Calculated properties

TaNbP2 (Imm2), neutral Ta vacancy, 36-atom cell, from the pure elements | PBE (remark: doubtful) | formation enthalpy: 4.29 eV
Hf2SSeTe2 (Cm), neutral Se vacancy (site 1 of 2), 24-atom cell, from the pure elements | r²SCAN+D3(BJ)-ATM (remark: doubtful: it includes the strain energy of another functional's geometry) | formation enthalpy: 4.18 eV
ScAlN2 (P4/mmm), neutral N vacancy (next to 2 Al and 4 Sc), 32-atom cell, from the pure elements | r²SCAN | formation enthalpy: 4.17 eV
NbCo2 (Fd-3m), neutral Nb vacancy, 24-atom cell, Co-rich | PBE (remark: doubtful: it includes the strain energy of another functional's geometry) | formation enthalpy: 1.74 eV
NiAl5 (P2/m), neutral antisite nickel on the aluminum sublattice (Ni_Al) (next to 8 Al and 4 Ni), 36-atom simulation cell, Al-rich chemical potentials | r²SCAN | formation enthalpy: -0.13 eV
Ta2N (P-31m), neutral vacancy on the nitrogen sublattice (V_N) (site 1 of 2), 27-atom simulation cell, Ta-rich chemical potentials | LDA (remark: doubtful: it includes the strain energy of another functional's geometry) | formation enthalpy: 0.54 eV
willemite-II Si3N4 (I-43d), neutral N vacancy, 28-atom cell, Si-rich | MACE-MPA-0 (machine-learned potential) | formation enthalpy: 2.48 eV
Ge5Si (Cm), neutral vacancy on the germanium sublattice (V_Ge) (next to 2 Ge and 2 Si), 30-atom simulation cell, Si-rich chemical potentials | r²SCAN (remark: doubtful: it includes the strain energy of another functional's geometry) | formation enthalpy: 3.64 eV
Li2CdSiGe2 (R3m), neutral antisite germanium on the silicon sublattice (Ge_Si), 24 atoms per supercell, pure elements as reference | PBE | formation enthalpy: -0.29 eV
rocksalt InN, neutral hydrogen interstitial (H_i), 32-atom simulation cell, In-rich chemical potentials | PET-MAD-S 1.6 (machine-learned potential) | formation enthalpy: 0.57 eV
Ta7W (Im-3m), neutral antisite tantalum on the tungsten sublattice (Ta_W), 32-atom simulation cell, Ta-rich chemical potentials | PBE | formation enthalpy: 0.01 eV
PdNiSi4 (R-3m), neutral vacancy on the nickel sublattice (V_Ni), 24 atoms per supercell, pure elements as reference | PET-OMat-S (machine-learned potential) (remark: doubtful: it relaxed to a cell whose proportions differ from the given one's by over 8%) | formation enthalpy: 1.96 eV
TaSiAs (P4/nmm), neutral oxygen interstitial (O_i), 24 atoms per supercell, pure elements as reference | r²SCAN (remark: doubtful: it includes the strain energy of another functional's geometry) | formation enthalpy: 0.09 eV
NbMo3As4 (Pm), neutral antisite arsenic on the molybdenum sublattice (As_Mo) (site 2 of 3), -1% biaxial strain in the (001) plane of the ordered structure, 32-atom supercell, referenced to the pure elements | SevenNet-0 (machine-learned potential) | formation enthalpy: 1.50 eV
alpha-TeO2, neutral vacancy on the tellurium sublattice (V_Te), 24-atom simulation cell, Te-rich chemical potentials | r²SCAN | formation enthalpy: 5.57 eV
Ba2AlSbO6 (P4/mmm), neutral vacancy on the oxygen sublattice (V_O) (next to 1 Al and 1 Sb), 30 atoms per supercell, pure elements as reference | r²SCAN | formation enthalpy: 3.15 eV
beta-CdIn2Se4 (I-4), neutral cadmium self-interstitial (Cd_i), 35 atoms per supercell, pure elements as reference | vdW-DF-C09 | formation enthalpy: 1.52 eV
ordered Sc0.8In0.2N (R-3m), neutral vacancy on the nitrogen sublattice (V_N) (site 1 of 3), 30 atoms per supercell, pure elements as reference | PET-OMat-S (machine-learned potential) | formation enthalpy: 1.96 eV
In3GaP4 (Amm2), neutral P-on-Ga antisite, 32-atom cell, from the pure elements | r²SCAN | formation enthalpy: 2.81 eV
Mo3Al2C (P4132), neutral Mo vacancy, 24-atom cell, from the pure elements | PET-MAD-S 1.6 (machine-learned potential) | formation enthalpy: 1.96 eV
GaB2AsSb2 (Cm), neutral B-on-Ga antisite, 30-atom cell, from the pure elements | PET-MAD-S 1.6+D3(BJ) (machine-learned potential) | formation enthalpy: 1.18 eV
Hf4N3 (R3m), neutral vacancy on the hafnium sublattice (V_Hf) (site 1 of 4), 28-atom simulation cell, Hf-rich chemical potentials | r²SCAN (remark: doubtful: it includes the strain energy of another functional's geometry) | formation enthalpy: 2.94 eV
Zr2Sn2S5Se3 (Cm), neutral vacancy on the sulfur sublattice (V_S) (site 3 of 3), 24 atoms per supercell, pure elements as reference | SevenNet-0+D3(BJ) (machine-learned potential) | formation enthalpy: 1.61 eV
ZrTi2H3 (Ama2), neutral vacancy on the titanium sublattice (V_Ti) (site 1 of 2), 24 atoms per supercell, pure elements as reference | LDA (remark: doubtful: it includes the strain energy of another functional's geometry) | formation enthalpy: 2.82 eV